a 2-atom Rh cluster on Si(100)-(2×1), with one OH and one H on each dimer, and every OH on the same side of the row, lowest form found, including any reaction with the surface by PBEsol (remark: the same calculation in r2SCAN+rVV10 missed its lab check; an atom lies within the surface; it reacts with the surface, and a lower structure may well be missing) → energy per atom relative to the bulk metal 0.42 eV, average binding energy per atom of the supported cluster, free-atom reference (positive = bound) 6.26 eV